Calculated properties

a free-standing (001) film of 6 cation layers cut from polar orthorhombic (Pca21) HfO2, polar axis c, 1×2 cell, with 2 × (OH⁻ added on the positive face and H⁺ added on the negative face), doped with 2 Sc for Hf and 1 O vacancy per 52 Å² cell, dopants in the middle layers
functional: PBEsol on r2SCAN+rVV10 geometries
remark: not checked against measurements; sensitive to the arrangement of H; its sign can depend on which middle layer the dopants took
Δ[E$_{vac}$(+P face) − E$_{vac}$(−P face)] on doping: -1.37 eV

a free-standing (001) film of 6 cation layers cut from polar orthorhombic (Pca21) HfO2, polar axis c, 1×2 cell, with 2 × (OH⁻ added on the positive face and H⁺ added on the negative face), doped with 1 Be for Hf and 1 O vacancy per 52 Å² cell, dopants in the outermost cation layer at the polarization's positive face
functional: PBEsol on r2SCAN+rVV10 geometries
remark: not checked against measurements; includes a lasting rearrangement of the host; sensitive to the arrangement of H
Δ[E$_{vac}$(+P face) − E$_{vac}$(−P face)] on doping: 0.19 eV

vacuum-separated HfO$_{2}$ (001) slab containing 6 cation planes and constructed from the non-centrosymmetric orthorhombic structure (space group Pca2_1), polar axis c, 1×2 cell, with 2 × (OH⁻ added on the positive face and H⁺ added on the negative face), doped with 1 Al for Hf and 1 interstitial H per 52 Å² cell, dopants in the outermost cation layer at the polarization's positive face
functional: PBEsol on r2SCAN+rVV10 geometries
remark: not checked against measurements; sensitive to the arrangement of H
Δ[E$_{vac}$(+P face) − E$_{vac}$(−P face)] on doping: -0.28 eV

vacuum-separated Hf$_{0.5}$Zr$_{0.5}$O$_{2}$ (100) slab containing 6 cation planes and constructed from the non-centrosymmetric orthorhombic structure (space group Pca2_1), polar axis c, Hf and Zr in alternate planes, 1×2 cell, bare, doped with 2 Y for Hf and 1 O vacancy per 51 Å² cell, dopants in the middle layers
functional: PBEsol on r2SCAN+rVV10 geometries
remark: not checked against measurements; the doped film is only metastable; its sign can depend on which middle layer the dopants took
change in vacuum level difference upon doping (initially higher-E$_{vac}$ face minus initially lower-E$_{vac}$ face): -0.40 eV

vacuum-separated Hf$_{0.5}$Zr$_{0.5}$O$_{2}$ (001) slab containing 6 cation planes and constructed from the non-centrosymmetric orthorhombic structure (space group Pca2_1), polar axis c, Hf and Zr in alternate planes, 1×2 cell, with 2 × (OH⁻ added on the positive face and H⁺ added on the negative face), doped with 2 N for O and 1 O vacancy per 53 Å² cell, dopants in the outermost cation layer at the polarization's negative face
functional: r2SCAN+rVV10
remark: not checked against measurements; includes a lasting rearrangement of the host; sensitive to the arrangement of H
Δ[E$_{vac}$(+P face) − E$_{vac}$(−P face)] on doping: -1.06 eV

vacuum-separated ZrO$_{2}$ (001) slab containing 6 cation planes and constructed from the non-centrosymmetric orthorhombic structure (space group Pca2_1), polar axis c, 1×2 cell, with 2 × (OH⁻ added on the positive face and H⁺ added on the negative face), doped with 1 Al for Zr and 1 interstitial H per 53 Å² cell, dopants in the outermost cation layer at the polarization's positive face
functional: r2SCAN+rVV10
remark: not checked against measurements; sensitive to the arrangement of H
Δ[E$_{vac}$(+P face) − E$_{vac}$(−P face)] on doping: -0.27 eV

vacuum-separated HfO$_{2}$ (001) slab containing 6 cation planes and constructed from the non-centrosymmetric orthorhombic structure (space group Pca2_1), polar c direction, each 52 Å² 1×2 cell carrying 2 OH⁻ on its positive polar surface and as many H⁺ on its negative one, with 1 Ti in place of Hf in the outermost cation plane on the negative side
functional: LDA on r2SCAN+rVV10 geometries
remark: not checked against measurements; sensitive to the arrangement of H
Δ[E$_{vac}$(+P face) − E$_{vac}$(−P face)] on doping: -0.02 eV

vacuum-separated Hf$_{0.5}$Zr$_{0.5}$O$_{2}$ (001) slab containing 6 cation planes and constructed from the non-centrosymmetric orthorhombic structure (space group Pca2_1), polar axis c, Hf and Zr in alternate planes, 1×2 cell, with 2 × (OH⁻ added on the positive face and H⁺ added on the negative face), doped with 1 Ti for Hf per 53 Å² cell, dopants in the outermost cation layer at the polarization's negative face
functional: LDA on r2SCAN+rVV10 geometries
remark: not checked against measurements; sensitive to the arrangement of H
Δ[E$_{vac}$(+P face) − E$_{vac}$(−P face)] on doping: -1.27 eV

vacuum-separated ZrO$_{2}$ (001) slab containing 6 cation planes and constructed from the non-centrosymmetric orthorhombic structure (space group Pca2_1), polar axis c, 1×2 cell, with 2 × (OH⁻ added on the positive face and H⁺ added on the negative face), doped with 1 Si for Zr per 53 Å² cell, dopants in the middle layers
functional: PBEsol on r2SCAN+rVV10 geometries
remark: not checked against measurements; sensitive to the arrangement of H; its sign can depend on which middle layer the dopants took
Δ[E$_{vac}$(+P face) − E$_{vac}$(−P face)] on doping: 0.87 eV

vacuum-separated ZrO$_{2}$ (001) slab containing 6 cation planes and constructed from the non-centrosymmetric orthorhombic structure (space group Pca2_1), polar c direction, each 53 Å² 1×2 cell carrying 2 OH⁻ on its positive polar surface and as many H⁺ on its negative one, with 1 Ti in place of Zr in the outermost cation plane on the negative side
functional: r2SCAN on r2SCAN+rVV10 geometries
remark: not checked against measurements; sensitive to the arrangement of H
Δ[E$_{vac}$(+P face) − E$_{vac}$(−P face)] on doping: -0.02 eV

vacuum-separated HfO$_{2}$ (001) slab containing 6 cation planes and constructed from the non-centrosymmetric orthorhombic structure (space group Pca2_1), polar axis c, 1×2 cell, with 2 × (OH⁻ added on the positive face and H⁺ added on the negative face), doped with 1 La for Hf and 1 interstitial H per 52 Å² cell, dopants in the outermost cation layer at the polarization's negative face
functional: PBEsol on r2SCAN+rVV10 geometries
remark: not checked against measurements; sensitive to the arrangement of H
Δ[E$_{vac}$(+P face) − E$_{vac}$(−P face)] on doping: 0.45 eV

a free-standing (001) film of 6 cation layers cut from polar orthorhombic (Pca21) HfO2, polar axis c, 1×2 cell, with 2 × (OH⁻ added on the positive face and H⁺ added on the negative face), doped with 1 Si for Hf per 52 Å² cell, dopants in the outermost cation layer at the polarization's positive face
functional: LDA on r2SCAN+rVV10 geometries
remark: not checked against measurements; sensitive to the arrangement of H
Δ[E$_{vac}$(+P face) − E$_{vac}$(−P face)] on doping: -0.22 eV

vacuum-separated Hf$_{0.5}$Zr$_{0.5}$O$_{2}$ (001) slab containing 6 cation planes and constructed from the non-centrosymmetric orthorhombic structure (space group Pca2_1), polar axis c, Hf and Zr in alternate planes, 1×2 cell, with 2 × (OH⁻ added on the positive face and H⁺ added on the negative face), doped with 2 La for Hf and 1 O vacancy per 53 Å² cell, dopants in the middle layers
functional: r2SCAN+rVV10
remark: not checked against measurements; the doped film is only metastable; sensitive to the arrangement of H; its sign can depend on which middle layer the dopants took
Δ[E$_{vac}$(+P face) − E$_{vac}$(−P face)] on doping: -0.09 eV

vacuum-separated HfO$_{2}$ (001) slab containing 6 cation planes and constructed from the non-centrosymmetric orthorhombic structure (space group Pca2_1), polar c axis, 1×2 cell, 2 OH⁻ on the P+ face, 2 H⁺ on the P− face and 1 Ce_Hf per 52 Å², Ce in the P+ surface cation layer
functional: PBEsol on r2SCAN+rVV10 geometries
remark: not checked against measurements; sensitive to the arrangement of H
Δ[E$_{vac}$(+P face) − E$_{vac}$(−P face)] on doping: 0.02 eV

a free-standing (001) film of 6 cation layers cut from polar orthorhombic (Pca21) ZrO2, polar axis c, 1×2 cell, with 2 × (OH⁻ added on the positive face and H⁺ added on the negative face), doped with 1 Ge for Zr per 53 Å² cell, dopants in the middle layers
functional: r2SCAN on r2SCAN+rVV10 geometries
remark: not checked against measurements; sensitive to the arrangement of H; its sign can depend on which middle layer the dopants took
Δ[E$_{vac}$(+P face) − E$_{vac}$(−P face)] on doping: 0.86 eV